Calculated properties

hydroxylated hexagonal La2O3(0001) (10.0 OH nm⁻²), reaction O-H* + ZnEt2 → O-ZnEt* + C2H6 (first ligand exchange), surface supercell of 1.20 nm² by r2SCAN+rVV10 -> Zn–O distance for the bond formed in the reaction, in the product 2.04 Å